At the r2SCAN with spin–orbit coupling level, conduction-band electrons in Bi4Sc2Sr3 (C2/m) (remark: The undoped crystal's own electrons and holes change the coefficient by 10 μV/K or more up to 10¹⁹ per cm³ at 300 K, up to 10²⁰ at 600 K and up to 10²¹ at 900 K, and the second set's often at heavier doping and lower temperature too. Those values, of which some even have their sign reversed, hang on the gap, and on giving electrons and holes the same relaxation time. r2SCAN usually makes a gap too narrow. HSE06 gives these bands a gap of 0.49 eV) shows a Seebeck coefficient α for a doping density of 1e+18/cm³ at 900 K of 111 μV/K, a Seebeck coefficient α for a doping density of 1e+19/cm³ at 900 K of 106 μV/K, a Seebeck coefficient α for a doping density of 1e+20/cm³ at 900 K of 42 μV/K and a Seebeck coefficient α for a doping density of 1e+21/cm³ at 900 K of -155 μV/K.
At the r2SCAN with spin–orbit coupling level, conduction-band electrons in Na2Cd(SO4)2 (sodium cadmium sulfate) (C2/c) shows a Seebeck coefficient α for a doping density of 1e+18/cm³ at room temperature of -421 μV/K, a Seebeck coefficient α for a doping density of 1e+19/cm³ at room temperature of -229 μV/K and a Seebeck coefficient α for a doping density of 1e+20/cm³ at room temperature of -77 μV/K.